[HSE06] Ag3Zn3Pd2La4 (space group No. 42): calculated E_g = 0.00 eV